First-principles data

a parallel bilayer of HfSe2 on ZrSe2 with its upper layer shifted 7/12 of the cell's long diagonal from AbC CaB stacking, sites lettered from the bottom, anions in capitals, strained to a common lattice, AbC AbC is at 1/3 by r²SCAN+rVV10 (remark: not checked against measurements) => relative energy with respect to AbC AbC stacking 29.42 meV per unit cell, distance from the top atomic plane of the lower layer to the bottom atomic plane of the upper layer 3.280 Å, Δφ (electrostatic potential in vacuum, above minus below) 22.1 mV
C-type Dy$_2$O$_3$, W interstitial (W$_\text{i}$) by DFT-r2SCAN => Bader charge of the W atom in charge state +6 3.03 e, Bader charge of the W atom in charge state +5 2.68 e, Bader charge of the W atom in charge state +4 2.28 e, Bader charge of the W atom in charge state +3 1.82 e, Bader charge of the W atom in charge state +2 1.43 e, Bader charge of the W atom in charge state +1 1.05 e
(0001) face of ruthenium with 25% of its hcp hollows filled by oxygen in a 2×2 superstructure, S atom (in C6H5S; bonded to C, and to 2 Ru of the surface) of reacted PhSH (split into C6H5S (on O and Ru) and H (on Ru)), coverage 0.99 per nm² by RPBE ΔSCF on r²SCAN+rVV10 geometries (remark: its lab check passed, but had no case like this; other products may be lower) => Fermi-referenced S 2p3/2 XPS binding energy calibrated to a single measured peak 162.23 eV
diamond-cubic Ge, S interstitial (S$_\text{i}$), in the lowest form on its migration path by DFT-HSE06 (remark: the same calculation in r2SCAN missed its lab check) => lowest principal elastic dipole moment at charge 0 (positive sign: defect expands the lattice) 3.7 eV, median of the three elastic dipole tensor eigenvalues for the defect with charge 0 (positive when the crystal tends to expand) 5.5 eV, maximum eigenvalue of the elastic dipole tensor P$_{ij}$ for q = 0 (positive = expansive) 22.8 eV